First-principles data

HSE06 + SOC gives Hg0.1875Cd0.8125Se0.0625Te0.9375/Hg0.5625Cd0.4375Te on CdTe(110) an Ec(second layer) - Ec(first layer) of -0.317 eV, an Ev(first layer) - Ev(second layer) of -0.205 eV, a computed band gap of the first layer of 0.838 eV and a computed band gap of the second layer of 0.316 eV. HSE06 + SOC predicts that a Ge0.3125Si0.6875/Si heterostructure on Si(110) has an Ec(second layer) - Ec(first layer) of -0.066 eV, an Ev(first layer) - Ev(second layer) of 0.341 eV, a computed band gap of the first layer of 0.848 eV and a computed band gap of the second layer of 1.123 eV.